DFT results

Compound	Symmetry	Case	Method	Remark	Result
scission of surface-bound CCHCH(O)CHCCC into surface-bound CCHCH(O)CHCC and a carbon adatom on Ru(10-11)	-	-	harmonic transition-state theory on r2SCAN+rVV10//rev-vdW-DF2	the same calculation in rev-vdW-DF2 missed its lab check on barriers	log10 of the forward rate constant in s⁻¹ (200 °C) -1.2; log10 of the forward rate constant in s⁻¹ (300 °C) 1.3; log10 of the forward rate constant in s⁻¹ (400 °C) 3.1; log10 of the backward rate constant in s⁻¹ (300 °C, per site at unit coverages) -6.8
zirconium-doped Pca2_1 HfO$_{2}$ (75% of cation sites) with the dopants filling neighbouring cation planes perpendicular to the polar c axis successively	-	Zr$_{24}$Hf$_{8}$O$_{64}$ cell at its equilibrium lattice parameters	HSE06	-	lattice constant a 5.262 Å; lattice constant b 5.051 Å; lattice constant c 5.078 Å
periodic (100) heterostructure of rutile-structured TiO$_{2}$ and GeO$_{2}$	-	1 and 1 cation planes in turn, stress-free, space group Cmmm	DD-PBE0 on r2SCAN+rVV10 geometries	not checked against measurements	calculated band gap 2.9 eV
one Pd atom on suspended single-layer 1T-ZrS$_{2}$ with a closest-spaced pair of V_S, one per face	-	-	r2SCAN+rVV10	this method missed its lab check; the empty opening is metastable	binding energy (at its deepest site, against the free atom, positive if bound) 4.87 eV; energy relative to the free atom (at the transition state for passing through) -3.76 eV; energy relative to bulk Pd (at its deepest site) -0.43 eV; energy relative to bulk Pd (at the transition state for passing through) 0.68 eV; energy relative to an adatom on the pristine sheet (at its deepest site) -0.93 eV; energy relative to an adatom on the pristine sheet (at the transition state for passing through) 0.19 eV
amorphous phase of Hf$_{2}$Si$_{2}$O$_{5}$N$_{2}$	-	reaction Hf-N + HF → Hf-F + H-N of one molecule with one Hf-N bond, at one 2.33 Å bond picked for a low transition state, with the attacked Hf bonded to 3 N and 2 O, and the leaving N to 2 Si and 2 Hf at angles of 85°, 87° and 141° to the bond	r2SCAN+rVV10	a learned potential made the glass	calculated gap of the cell at Γ (before the molecule comes) 3.14 eV
LiPd	P-6m2	-	r2SCAN + Boltzmann transport with electron-phonon scattering	this method missed its lab check on Hall coefficients for a constant mean free path; so anisotropic that a polycrystal's value can lie far from the mean	ordinary weak-field Hall coefficient at 295 K (negative if electron-like) (field along a) -1.69 ×10⁻¹⁰ m³/C; ordinary weak-field Hall coefficient at 295 K (negative if electron-like) (field along c) -1.18 ×10⁻¹⁰ m³/C; ordinary weak-field Hall coefficient at 295 K (negative if electron-like) (averaged over directions) -1.52 ×10⁻¹⁰ m³/C; phonon-limited Hall mobility at 295 K (from the means over directions) 50 cm²/(V s)
the gas-phase dissociative electron attachment e⁻ + Hf(NMe2)2(NEtMe) → Hf(NMe2)2 + NEtMe⁻	-	-	PBE0-D3(BJ)//ωB97X-D3(BJ)	not checked against measurements	thermochemical threshold energy at 0 K 3.24 eV
zinc-blende GaP	F-43m	vacancy of Ga, charge -2, spin 1/2, about C3v symmetry, nucleus: P with 3 Ga at 2.35 to 2.36 Å, with the most spin	DD-PBE0 on HSE06 geometries	-	net spin on the atom (in its Voronoi cell) 0.559 electrons
first transition state in the aqueous cleavage of the Si-O bond of Si(OSiH3)2(CH3)-OSiH3 (a cluster model of a low-k organosilicate) by water (helped by H2PO4⁻)	-	3 further explicit waters, etchant at 1 mol/L, associative path; at this point: Si-O forms	ωB97M-V/SMD//B3LYP-D4	-	Si-O Wiberg bond order (bond to the leaving group) 0.69; intrinsic atomic orbital charge on the central Si 1.77 e; intrinsic atomic orbital charge on the leaving O -0.99 e; Si-O Wiberg bond order (forming bond) 0.23
gaseous VH2⁺	-	quintet, rearranged, cation of: vanadium dihydride	ωB97X-D3(BJ)	-	shortest V-H distance 2.091 Å; H-V-H angle 21 degrees
α-cristobalite SiO$_{2}$(101) slab terminated by 2.4 Me3SiO and 2.4 OH groups per nm² of surface	-	C atom (in C5H8O2; bonded to O and 2 C, and to C of the surface) of reacted acetylacetone (enol) (turned into C6H11O2 (with CH3 from the slab, on Si)), adsorbed at an areal density of 0.61/nm²	r2SCAN ΔSCF on r2SCAN+rVV10 geometries	its lab check passed, but had no case like this; one of several forms of this termination; other products may be lower	core-level C 1s binding energy (from the vacuum level of the adsorbate-free surface, calibrated to one measured line) 291.49 eV
transfer of one CH$_{3}$CH(CH$_{2}$)CH$_{3}$ ligand from adsorbed Al(CH$_{3}$CH(CH$_{2}$)CH$_{3}$)2 to the Al/Rh-terminated RhAl(110) surface to leave adsorbed Al(CH$_{3}$CH(CH$_{2}$)CH$_{3}$)	-	-	optB88-vdW//rev-vdW-DF2	this method puts whole depositions too far uphill	reaction energy (each species adsorbed separately) 0.12 eV
amorphous phase of In-Ga-Zn-O with 1:3:6 cation stoichiometry	-	O atom (neighbours Zn at 1.97 Å (which has 4 O), Zn at 2.01 Å (5 O), Zn at 2.05 Å (5 O), In at 2.10 Å (6 O)), quenched, defect-free, sample ID 1, 1 eV broadening applied, energy calibrant: measured ZnO peak	r2SCAN with half a core hole	not checked against measurements; a learned potential made the glass	peak cross-section of the O K-edge absorption (1st of 3 peaks) 1.11 Mb; peak cross-section of the O K-edge absorption (2nd of 3 peaks) 0.86 Mb; peak cross-section of the O K-edge absorption (3rd of 3 peaks) 0.53 Mb
non-crystalline In-Zn oxide of metal composition In:Zn = 1:1	-	O atom (bonded to 3 In; to 3 In and 1 Zn without the defect; 2.93 Å from the defect) at interstitial H (charge +1; as a hydroxyl; nearest metals Zn at 2.4 Å, In at 2.5 Å, Zn at 2.6 Å, In at 2.6 Å and In at 2.7 Å)	LAK on r2SCAN geometries	such values missed their lab check; a learned potential made the glass	quadrupole coupling C_Q of ¹⁷O 3.81 MHz
In$_{2}$O$_{3}$ (amorphous)	-	O atom (neighbours In at 2.01 Å (which has 5 O), In at 2.06 Å (5 O), In at 2.12 Å (6 O); 2.94 Å from the defect) at an O vacancy (charge +2; the missing O was bonded to 4 In; nearest metals In at 2.5 Å, In at 2.6 Å, In at 2.6 Å, In at 2.8 Å and In at 3.3 Å), broadened by 1 eV, energy scale aligned to the experimental peak of ZnO	r2SCAN with a full core hole	not checked against measurements; a learned potential made the glass	peak cross-section of the O K-edge absorption (1st of 3 peaks) 1.10 Mb; peak cross-section of the O K-edge absorption (2nd of 3 peaks) 0.68 Mb; peak cross-section of the O K-edge absorption (3rd of 3 peaks) 0.56 Mb
Ge(100)-(2×1) with SH-Ge-Ge-H dimers, all oriented the same way along the row	-	reaction S-H* + SiMe3(NMe2) → S-SiMe3* + HNMe2 (first ligand exchange), 1.28 nm² slab cell	ωB97M-V//r2SCAN+rVV10 with a CCSD(T) cluster correction	r2SCAN+rVV10 missed its lab check on barriers; a barrierless path may exist; a lower path may exist; the saddle covers only part of the step	activation barrier (from an intermediate) 0.66 eV; transition-state energy (relative to the separated reactants) 0.00 eV; reverse barrier (from the adsorbed products) 0.84 eV; overall barrier (largest rise from any state to a later one, desorption included) 0.66 eV